compound, space group, system, theory, remark, result
W2GeSi3, Immm, -, LDA, -, mean density of states in a window of roughly ±0.4 eV centred on EF 0.164 states/eV per atom
Mg5NiRh5P, "P1, triclinic", far pair, r2SCAN+rVV10, -, mean density of states in a window of roughly ±0.4 eV centred on EF 0.290 states/eV per atom
Mg5Rh6Bi, "C2/m, monoclinic", "neutral Mg vacancy (VMg) (site 1 of 3), 36-atom cell", LDA, -, mean density of states in a window of roughly ±0.4 eV centred on EF 0.517 states/eV per atom
RhPt4Pd7, "P-3m1, trigonal", -, vdW-DF3-opt1, -, mean density of states in a window of roughly ±0.4 eV centred on EF 1.666 states/eV per atom
Mg2Th, Fd-3m, -, HSE, -, mean density of states in a window of roughly ±0.4 eV centred on EF 0.829 states/eV per atom
Co6Ni5, P-1, -, r²SCAN, -, mean density of states in a window of roughly ±0.4 eV centred on EF 0.923 states/eV per atom; DOS spin polarization near EF -70.40 %; largest local magnetic moment (spin contribution) 1.985 μB
Nb5Sn, "C2/m, monoclinic", -, HSE, -, mean density of states in a window of roughly ±0.4 eV centred on EF 0.634 states/eV per atom
Na2MnSnO4, "P2/m, monoclinic", "Al-for-Mn substitution (AlMn), 1 in 4", HSE, -, mean density of states in a window of roughly ±0.4 eV centred on EF 0.049 states/eV per atom; DOS spin polarization near EF -1.89 %; total spin moment ms of the cell 14.89 μB; largest local magnetic moment (spin contribution) 4.437 μB
Pt5PbSi, "P4/mmm, tetragonal", -, GGA-PBEsol, -, mean density of states in a window of roughly ±0.4 eV centred on EF 0.224 states/eV per atom
Sc6Ru5Ge, "Immm, orthorhombic", -, optB88-vdW, -, mean density of states in a window of roughly ±0.4 eV centred on EF 0.447 states/eV per atom
CrRh3, Pm-3m, "Ru substituting for Rh, 1 in 24", GGA-PBEsol, -, mean density of states in a window of roughly ±0.4 eV centred on EF 0.998 states/eV per atom; DOS spin polarization near EF 31.82 %; largest local magnetic moment (spin contribution) 1.730 μB
TaWS2Se2, "R3m, rhombohedral", "Te-for-Se substitution (TeSe) (next to 3 W), 1 in 8", HSE06+D3(BJ), "doubtful: the average over energy may be far from the value at the Fermi level itself, and can even change the other way", mean density of states in a window of roughly ±0.4 eV centred on EF 0.264 states/eV per atom
BaPt4In6, P-6m2, "neutral In-on-Pt antisite (8-fold site), 33-atom cell", HSE03, -, mean density of states in a window of roughly ±0.4 eV centred on EF 0.310 states/eV per atom
CaAg8Zn4, "C2/m, monoclinic", "neutral Ca self-interstitial (Ca_i), 26-atom cell", HSE, -, mean density of states in a window of roughly ±0.4 eV centred on EF 0.280 states/eV per atom
CaAu2In2, "P-1, triclinic", "Cd-for-In substitution (CdIn) (5-fold site), 1 in 12", r²SCAN, -, mean density of states in a window of roughly ±0.4 eV centred on EF 0.285 states/eV per atom
Ca2RuSi2, "C2/m, monoclinic", "Ga-for-Si substitution (GaSi) (3-fold site), 1 in 12", HSE, -, mean density of states in a window of roughly ±0.4 eV centred on EF 0.392 states/eV per atom
ordered Mg2.5Zn0.5Ag, "Pbam, orthorhombic", -, HSE, -, mean density of states in a window of roughly ±0.4 eV centred on EF 0.259 states/eV per atom
FeCo5Ga2, "I4/mmm, tetragonal", -, GGA-PBEsol, -, mean density of states in a window of roughly ±0.4 eV centred on EF 0.864 states/eV per atom; DOS spin polarization near EF -52.47 %; largest local magnetic moment (spin contribution) 2.730 μB
Ta2Co, I4/mcm, "Au substituting for Co, 1 in 8", r²SCAN, -, mean density of states in a window of roughly ±0.4 eV centred on EF 0.843 states/eV per atom
Hf3VS8, "P2/m, monoclinic", "neutral S vacancy (Vac_S) (site 2 of 4), 24-atom cell", r2SCAN+D3(BJ), -, mean density of states in a window of roughly ±0.4 eV centred on EF 0.357 states/eV per atom; DOS spin polarization near EF 49.62 %; largest local magnetic moment (spin contribution) 1.392 μB
Pd2CuAl4, P4/mmm, -, LDA, -, mean density of states in a window of roughly ±0.4 eV centred on EF 0.301 states/eV per atom
Ti7GaN2, "Fm-3m, cubic", -, r2SCAN+D3(BJ)-ATM, "doubtful: the average over energy may be far from the value at the Fermi level itself, and can even change the other way", mean density of states in a window of roughly ±0.4 eV centred on EF 0.822 states/eV per atom
Ca2ZrPd9, "P4/mmm, tetragonal", "neutral Zr self-interstitial (Zr_i), 24-atom cell", HSE12s, "doubtful: the cell, or its vacuum, may be too small for this result", mean density of states in a window of roughly ±0.4 eV centred on EF 0.275 states/eV per atom
Ta4VMoC4, "P-1, triclinic", -, BEEF-vdW, -, mean density of states in a window of roughly ±0.4 eV centred on EF 0.590 states/eV per atom
V5Se4, I4/m, "Si substituting for V (12-fold site), 10% Si", GGA-PBEsol, -, mean density of states in a window of roughly ±0.4 eV centred on EF 0.840 states/eV per atom
YTi2Co2, "I4/mmm, tetragonal", -, rMS-RPBEl, -, mean density of states in a window of roughly ±0.4 eV centred on EF 0.825 states/eV per atom
Ag2CuSnS4, "I-4, tetragonal", "neutral Sn-on-Ag antisite defect (SnAg) (site 1 of 2), 32-atom cell", GGA-PBEsol, -, mean density of states in a window of roughly ±0.4 eV centred on EF 0.324 states/eV per atom
Ni6In2N, "Fm-3m, cubic", -, LDA, "doubtful: the average over energy may be far from the value at the Fermi level itself, and can even change the other way", mean density of states in a window of roughly ±0.4 eV centred on EF 0.625 states/eV per atom
InCr4CoSe8, "I-4m2, tetragonal", "As-for-Se substitution (AsSe) (next to 3 Cr and 1 In), 1 in 16", HSE, -, mean density of states in a window of roughly ±0.4 eV centred on EF 0.194 states/eV per atom; DOS spin polarization near EF 88.74 %; total spin moment ms of the cell 18.86 μB; largest local magnetic moment (spin contribution) 3.233 μB
LaCuIrGe2, "I-4m2, tetragonal", "Co-for-Ir substitution (CoIr), 1 in 5", GGA-PBEsol, -, mean density of states in a window of roughly ±0.4 eV centred on EF 0.662 states/eV per atom; DOS spin polarization near EF -5.53 %; total spin moment ms of the cell 0.935 μB; largest local magnetic moment (spin contribution) 0.798 μB
Ca3Zn4, "Immm, orthorhombic", -, optB88-vdW, -, mean density of states in a window of roughly ±0.4 eV centred on EF 0.683 states/eV per atom
Y5Ge6, "Cmmm, orthorhombic", "Sb-for-Ge substitution (SbGe) (9-fold site), 1 in 18", GGA-PBEsol, -, mean density of states in a window of roughly ±0.4 eV centred on EF 0.438 states/eV per atom